At the ωB97X-D3(BJ) level, an intermediate of the gas-phase ligand exchange Al(C2H5)3 + Al(CH3)3 → Al(C2H5)2(CH3) + Al(C2H5)(CH3)2 (singlet, with both the old and the new bonds) shows an Al-C distance, longer of the reaction's new bonds of 2.14 angstrom and an Al-C Mayer index, longer of the reaction's new bonds of 0.53. According to ωB97X-D3(BJ), the product complex of the gas-phase ligand exchange Ir(MeCp)(cod) + Al(CH3)3 → Ir(CH3)(cod) + Al(MeCp)(CH3)2 (singlet; cod: 1,5-cyclooctadiene) has a r_Al–C (bond formed during the reaction) of 2.18 angstrom and a Mayer bond order of the new Al–C bond made by the reaction of 0.62. According to ωB97X-D3(BJ), the reactant complex of the gas-phase ligand exchange Pt(CH3)2(cod) + AlH3 → PtH(CH3)(cod) + AlH2(CH3) (singlet; cod: 1,5-cyclooctadiene) has a r_Al–C (bond formed during the reaction) of 2.92 angstrom and a Mayer bond order of the new Al–C bond made by the reaction of 0.09. At the ωB97X-D3(BJ) level, the transition state of the gas-phase ligand exchange Ir(MeCp)(cod) + AlH3 → IrH(cod) + AlH2(MeCp) (singlet path, step 1 of 2; cod: 1,5-cyclooctadiene) shows a r_Al–C (bond formed during the reaction) of 2.28 angstrom and a Mayer bond order of the new Al–C bond made by the reaction of 0.43. According to ωB97X-D3(BJ), the transition state (Al(CH3)3 + SiH(OSiH3)3 → Al(Si(OSiH3)3)(CH3)2 + CH4, gas phase) (singlet path; second reactant: a molecular model of a hydride; surface modeled: silica) has an Al-C distance (breaking bond) of 2.12 angstrom, a Mayer bond order (MBO) of the Al–C bond being broken of 0.65, a H-Si distance (breaking bond) of 1.87 angstrom, a Mayer bond order (MBO) of the H–Si bond being broken of 0.37, a length of the developing aluminum–silicon bond of 2.60 angstrom and an Al–Si Mayer bond order (forming bond) of 0.41. According to ωB97X-D3(BJ), gaseous Al(CF3)2⁻ (singlet, anion of: bis(trifluoromethyl)aluminium) has a centre-to-ligand Al–C distance of 2.133 angstrom and a C–Al–C angle of 91 deg. According to ωB97X-D3(BJ), the TS of the silylation AlH(CH3)2(g) + Si2Cl6(g) → AlH(SiCl3)(CH3)(g) + SiCl3CH3(g) (singlet path) has an Al-C distance (breaking bond) of 2.09 angstrom, a Mayer bond order (MBO) of the Al–C bond being broken of 0.61, a scissile Si–Si bond length of 2.36 angstrom, a Si-Si Mayer bond order (breaking bond) of 0.87, a length of the developing aluminum–silicon bond of 3.30 angstrom and an Al–Si Mayer bond order (forming bond) of 0.00. At the ωB97X-D3(BJ) level, the gas-phase reaction Al(CH3CH(CH3)O)(CH3)2 + cyclo[OSiH2OSiH2OSiH2] → Al(OSiH2OSiH2OSiH2CH3)(CH3CH(CH3)O)(CH3) (second reactant: a molecular model of a siloxane ring of three Si; surface modeled: silica) (remark: the new group bends back onto the metal, which a surface may not allow) shows an interatomic distance of the former Al–C bond in the product of 3.97 angstrom, a Mayer bond order of the broken Al-C bond in the product of 0.00, a product Al-O bond length (bond formed by the reaction) of 1.73 angstrom, an Al-O Mayer BO (bond formed, product) of 1.00, a product Si-C bond length (bond formed by the reaction) of 1.85 angstrom and a Si-C Mayer BO (bond formed, product) of 1.17. According to ωB97X-D3(BJ), the transition state of the gas-phase ligand exchange Ir(C2H4)2Cp + AlH3 → IrH(C2H4)2 + AlH2Cp (singlet path, step 1 of 2) has a r_Al–C (bond formed during the reaction) of 2.35 angstrom and a Mayer bond order of the new Al–C bond made by the reaction of 0.40. According to ωB97X-D3(BJ), gaseous AlMe2F⁻ (doublet, anion of: fluorodimethylaluminium) (remark: the ion is at best metastable) has a centre-to-ligand Al–C distance of 2.008 angstrom, an Al–F distance of 1.725 angstrom, a C–Al–C angle of 112 deg and a C–Al–F angle of 109 deg. At the ωB97X-D3(BJ) level, gaseous AlMe2(NH2) (name: amidodimethylaluminium) shows a centre-to-ligand Al–C distance of 1.955 angstrom, an Al–N distance of 1.777 angstrom, a C–Al–C angle of 123 deg and a C–Al–N angle of 119 deg. According to ωB97X-D3(BJ), gaseous AlMe2(hfac)⁻ (doublet, anion of: (hexafluoroacetylacetonato)dimethylaluminium) has a centre-to-ligand Al–C distance of 1.978 angstrom, a centre-to-ligand Al–O distance of 1.814 angstrom, a C–Al–C angle of 116 deg, a C–Al–O angle of 110 deg and an O–Al–O angle of 100 deg. At the ωB97X-D3(BJ) level, gaseous AlEt2Cl (name: chlorodiethylaluminium) shows a centre-to-ligand Al–C distance of 1.946 angstrom, an Al–Cl distance of 2.113 angstrom, a C–Al–C angle of 125 deg and a C–Al–Cl angle of 117 deg. At the ωB97X-D3(BJ) level, gaseous AlMe(OMe) (name: methoxo(methyl)aluminium) shows a centre-to-ligand Al–C distance of 1.968 angstrom, an Al–O distance of 1.698 angstrom and a C–Al–O angle of 115 deg. According to PBE0-D3(BJ), gaseous Al(iBu)Cl2 has an Al-C bond length (central atom to ligand) of 1.938 angstrom, an Al-Cl bond length (central atom to ligand) of 2.092 angstrom, a q_IAO of the central Al of 1.05 e and an atoms-in-molecules (AIM) charge of the central Al atom of 2.33 e. According to ωB97X-D3(BJ), the reactant complex of the gas-phase ligand exchange AlH(CH3)2 + AlH(CH3)2 → AlH2(CH3) + Al(CH3)3 (singlet) has an Al–C distance (bond broken in the reaction) of 1.95 angstrom, a Mayer bond order of the Al–C bond broken in the reaction of 1.11, an Al–H distance (bond broken in the reaction) of 1.74 angstrom, a Mayer bond order of the Al–H bond broken in the reaction of 0.47, a r_Al–H (bond formed during the reaction) of 1.74 angstrom and a Mayer bond order of the new Al–H bond made by the reaction of 0.47.